First-principles data

Calculations on Ga3NPAs (P3m1) (at 5 GPa) with PBEsol yield a cell volume per atom of 17.0 Å3/atom.

With revTPSS, we obtain for monoclinic Ta3Al2Si4 (C2, no. 5) an electronic density of states near the Fermi level (within about 0.2 eV) of 0.198 states/eV per atom.

Calculations on rhombohedral barium titanate (R-3, no. 148) (at the lattice parameters of BaZrO3) with DD-r2SCANH yield a calculated E_gap of 5.85 eV. As measured, BaTiO3 (P4mm) has a band gap of 3.2 eV (undoped).

With HSE06+D3(BJ), we obtain for rhombohedral GaNH2 (R3m, no. 160) a cell volume per atom of 10.0 Å3/atom.

Calculations on orthorhombic WSi3C4 (Amm2, no. 38) ((001) biaxial strain, ε∥ = -4.5%, ε⊥ = 0) with MACE-MPA-0 (machine-learned potential) yield a min. optical phonon freq. at Γ (imag. as negative) of 135.0 cm⁻¹.

With mBEEF, we obtain for hexagonal Zr4InN2S (P-6m2, no. 187) an electronic density of states near the Fermi level (within about 0.2 eV) of 0.383 states/eV per atom.

Calculations on trigonal MgCd2S3 (P3m1, no. 156) ((0001)-plane biaxial strain: -1%) with r2SCAN+D3(BJ)-ATM yield a mean electronic dielectric constant ε∞ of 4.802 and a directionally averaged long-wavelength refractive index of 2.191.

With PET-OMat-S (machine-learned potential), we obtain for Rh5Cu (P4/mmm) (at 8 GPa) (remark: without LO-TO splitting) a highest-frequency Γ mode without LO–TO splitting of 261 cm⁻¹.

Calculations on tetragonal LiAgGa2Te4 (I-42m, no. 121) with PET-OMAD-S+D3(BJ) (machine-learned potential) yield an incompressibility of 42 GPa.

Calculations on In3SbS2 (Fmmm) with revTPSS yield a calculated E_gap of 0.00 eV.

Calculations on monoclinic InSbSeTe2 (C2/m, no. 12) (under uniaxial strain of +2% in the [010] direction) with rVV10 yield a cell volume per atom of 31.7 Å3/atom.

With r2SCAN, we obtain for tetragonal BeMg3S4 (I-42m, no. 121) a min. optical phonon freq. at Γ (imag. as negative) of 140.8 cm⁻¹.

Calculations on ZnAu2Al (P4/mmm) with rMS-RPBEl yield a cell volume per atom of 15.8 Å3/atom.

With PET-OMat-S (machine-learned potential), we obtain for Mo2PtRh (Cmmm) a formation enthalpy of -0.24 eV atom⁻¹.

Calculations on cubic NbPtGa (F-43m, no. 216) with PET-OMat-S (machine-learned potential) yield a longitudinal wave velocity of the polycrystalline aggregate of 4.688 km/s, a S-wave velocity of the polycrystalline material of 2.334 km/s and a Debye temperature from elastic constants of 293.7 K.

With PBEsol, we obtain for monoclinic RbPbH2 (C2, no. 5) an εs of 6.5.

Calculations on tetragonal Y4AgGa (P4/mmm, no. 123) with PBEsol yield a min. optical phonon freq. at Γ (imag. as negative) of 61.18 cm⁻¹, a phonon-limited in-plane resistivity ρab at 300 K of 103.6 uOhm cm, a c-axis electron-phonon resistivity at 300 K of 380.4 uOhm cm, an electron-phonon coupling strength λ of 1.196 and a mean free path le of conduction electrons at 300 K of 1.537 nm.

Calculations on In2Al3N3P2 (R3m) with PBEsol yield an electronic density of states near the Fermi level (within about 0.2 eV) of 0.120 states/eV per atom, a shear modulus (VRH average) of 44.02 GPa, a polycrystalline Young's modulus (Hill) of 116.2 GPa, a stiffness matrix element C11 of 162.1 GPa, a stiffness matrix element C12 of 62.88 GPa and a stiffness matrix element C13 of 72.45 GPa.

Calculations on trigonal Zr2SnS2Se4 (P3m1, no. 156) (under uniaxial strain of +2.4% in the [11-20] direction) with MACE-MPA-0+D3(BJ) (machine-learned potential) yield a strain energy per atom of 4.241 meV per atom and a σ (uniaxial, tension positive) of 2.304 GPa.

With r2SCAN, we obtain for rhombohedral Ge3C (R-3m, no. 166) ((0001)-plane biaxial strain: +0.8%) (remark: without LO-TO splitting) a highest-frequency Γ mode without LO–TO splitting of 648 cm⁻¹.

Calculations on Hf2NbPt (Fm-3m) with r2SCAN yield a ρ of 14.62 g/cc, a mean nearest-neighbour distance of 2.876 Å, an a of 6.642 Å and a ⟨dNN⟩ (Nb site, 8-fold coordination) of 2.876 Å.

With LDA, we obtain for Zn2Hg2SeTe3 (P3m1) (-2.4% biaxial strain in the (10-10) plane) (remark: without LO-TO splitting) a highest-frequency Γ mode without LO–TO splitting of 205 cm⁻¹.

Calculations on monoclinic NiP2 (C2/c) (+3% biaxial strain in the (010) plane, other dimensions held) with PET-OMat-S (machine-learned potential) yield a strain energy per atom of 21.17 meV per atom and a mean biaxial stress (tension positive) of 7.081 GPa.

With rVV10, we obtain for monoclinic PbP (C2/m, no. 12) a min. optical phonon freq. at Γ (imag. as negative) of -39.24 cm⁻¹.

Calculations on tetragonal Y2GaSi2 (P4/mbm, no. 127) with PET-OMat-S (machine-learned potential) yield a stiffness matrix element C44 of 69.87 GPa, a Poisson's ratio νH in the Hill approximation of 0.273, a longitudinal wave velocity of the polycrystalline aggregate of 5.345 km/s, a S-wave velocity of the polycrystalline material of 2.986 km/s and a Debye temperature from elastic constants of 361.3 K.

Calculations on orthorhombic BaCaPd2Al4 (Amm2, no. 38) with r2SCAN yield a cell volume per atom of 22.6 Å3/atom.

Calculations on monoclinic Cs2PbZn2Se4 (C2/m, no. 12) with MACE-MPA-0+D3(BJ) (machine-learned potential) (remark: without LO-TO splitting) yield a highest-frequency Γ mode without LO–TO splitting of 210 cm⁻¹.

Calculations on trigonal Lu3TeS2 (P-3m1, no. 164) with PET-OMat-S (machine-learned potential) yield a shear modulus (VRH average) of 33.12 GPa, a polycrystalline Young's modulus (Hill) of 87.92 GPa, a stiffness matrix element C11 of 126.1 GPa, a stiffness matrix element C12 of 49.89 GPa, a stiffness matrix element C13 of 74.14 GPa and a stiffness matrix element C33 of 115.8 GPa.

With HSE06, we obtain for HfZrIr4Ga2 (Cmmm) a calculated E_gap of 0.00 eV.

With r2SCAN, we obtain for KLu2FeO6 (R-3) a stiffness matrix element C44 of 38.80 GPa, a largest on-site spin moment of 2.423 μB, a Poisson's ratio νH in the Hill approximation of 0.263, a longitudinal wave velocity of the polycrystalline aggregate of 4.786 km/s, a S-wave velocity of the polycrystalline material of 2.715 km/s and a Debye temperature from elastic constants of 376.0 K.

Calculations on cubic YSeCl (F-43m, no. 216) with SevenNet-0+D3(BJ) (machine-learned potential) yield an incompressibility of 76 GPa.

With AM05, we obtain for Sr2K2NiO2Se2 (I4/mmm) a net magnetization of 0.11 Bohr magnetons per atom.